ferroelectric LiNbO3, -3% uniaxial strain along [1-100] by DFT (PBEsol) => low-frequency dielectric constant 36; vs expt.: unstrained LiNbO3 (R3c): static permittivity 28 (single crystal, 298 K, component along modulating field)
rhombohedral ScOF in R-3m, No. 166 by DFT-LDA => theoretical bandgap energy 4.3 eV
MoReSe4, atomically thin sheet by DFT (PBE) => work function Φ 4.3 eV
tetragonal NbWO5 in I4mm, No. 107 by PET-OMAD-S (machine-learned potential) => atomic volume 18 Å³/atom
CsSr2AsCl2 in P-6m2 by WC => theoretical bandgap energy 0.5 eV
monoclinic Au3Ag2Sn in C2/m, No. 12 by DFT (PBEsol) => atomic volume 18 Å³/atom
hexagonal AlBP2 in P-6m2, No. 187 by vdW-DF-C09 (remark: doubtful: it relaxed to a cell whose proportions differ from the given one's by over 8%) => atomic volume 20 Å³/atom
trigonal Al2InGaO6 in P-3m1, No. 164, +2.25% uniaxial strain along [0001] by PBE0@PBE => theoretical bandgap energy 5.3 eV